Q: What does PBEsol on HSE06 geometries give for an Y dopant on a Hf site adjacent to a Zr dopant on a Hf site (Y_Hf–Zr_Hf) in monoclinic HfO2 (space group P2_1/c) (charge +1, spin 1, about C1 symmetry, nucleus: Hf with 7 O at 2.06 to 2.18 Å, 2.17 Å from the atom with the most spin)?
A: The Voronoi spin population of the atom is -0.011 electrons.

Q: What does r²SCAN on HSE06 geometries give for a vanadium dopant on a Si site in 3C-SiC (3C polytype, charge 0, spin 1/2, about D2d symmetry, nucleus: C with 3 Si at 1.87 to 1.88 Å and 1 V at 1.96 Å, 1.96 Å from the atom with the most spin, mean of 4 alike)?
A: The Voronoi spin population of the atom is -0.011 electrons.

Task: estimate the DD-PBE0 on HSE06 geometries result for a W dopant on a Hf site adjacent to a vacant O site (W_Hf–Va_O) in HfZrO4 (space group Pc) (polar orthorhombic phase, Hf and Zr in alternate (001) planes, charge 0, spin 1, on the O site with 2 Hf and 2 Zr at a mean 2.19 Å, about C1 symmetry, nucleus: Hf with 7 O at 2.05 to 2.25 Å, 3.49 Å from the atom with the most spin).
Answer: Voronoi spin population of the atom 0.005 electrons